Simulation summary

According to r2SCAN+rVV10, a single H adatom on Pt(111) (remark: the program warned about an electronic state) has a d_min(adatom–Pt) at the lowest-energy adsorption site of 1.85 Å, a height above the topmost atom of the clean surface at the most stable adsorption site of 0.89 Å, a Bader charge in the ground-state adsorption site of -0.06 e, an absolute Hirshfeld spin moment of the adatom at its most stable site of 0.00 Bohr magnetons and a hcp−fcc hollow-site energy difference of 0.076 eV.